First-principles data

- (20-1) C12H9I2N3Pb surface in Cc, No. 9, terminated by H over H and C2HI and, on the other side, terminated by H over H and C2I: r2SCAN+rVV10 γ_avg 0.15 J/m², directionally averaged mean tensile surface stress f 0.0 N/m
- Ca2Ge0.125Si0.875O4 in Pnma, No. 62, random substitutional alloy: r2SCAN mean Ge–O NN distance 1.76 angstrom, mean Si–O NN distance 1.64 angstrom
- m-lanthanum orthovanadate, chlorine-for-oxygen substitution (Cl_O), 4e site (0.34, 0.61, 0.02): r2SCAN with HSE06 band edges zero-phonon line for hole capture in charge state 0 3.38 eV, lattice reorganization energy λ (h⁺ capture, initial q = 0) 0.96 eV, average phonon energy for hole capture in charge state 0 73 meV, S (Huang–Rhys, lower bound) for h⁺ capture at q = 0 13.1, classical barrier ΔEb for non-radiative hole capture in the 0 charge state 1.52 eV, PL peak position for radiative hole capture by the 0 charge state 2.42 eV
- tantalum nickel telluride TaNiTe5 in Cmcm, No. 63: r2SCAN+rVV10 mean atomic volume 26.7 A^3/atom
- Ba3Nb2O2(PO4)4 in P-1, No. 2, hydrogen interstitial (H_i): r2SCAN with HSE06 band edges full width at half maximum of the emission band at 300 K for hole capture at charge 0 0.76 eV
- Cu2O in Pn-3m, Zn on Cu's site next to Zn on Cu's site: HSE06 (remark: the host may rearrange around Zn_Cu–Zn_Cu(-1); shallow levels aren't counted) lower limit of the stable charge-state range -1 e
- DyRh3B2 in P6/mmm, (0001) surface, ending in half a plane of Rh over DyB2: r2SCAN γ_avg 2.23 J/m², directionally averaged mean tensile surface stress f 0.7 N/m
- AgIn2SbTe2 in Cmc21, No. 36, nitrogen-for-tellurium substitution (N_Te), growth conditions giving the lowest defect formation energy: r2SCAN+rVV10 with HSE06 band edges defect formation energy E^f for a mid-gap Fermi level 2.30 eV